Simulation summary

ordered LiTa0.5Nb0.5O3 (R-3), +2.4% biaxial strain in the (0001) plane, other dimensions held by DFT (PBEsol) -> strain energy per atom 10.66 meV/atom, mean in-plane stress σ∥ (positive = tensile) 6.817 GPa
Fe3Mn2Ni5 (P2/m), +3% biaxial strain in the (001) plane by MEAM (force field) (remark: doubtful: it relaxed to a cell whose proportions differ from the given one's by over 8%) -> strain energy per atom 16.47 meV/atom, mean in-plane stress σ∥ (positive = tensile) 7.266 GPa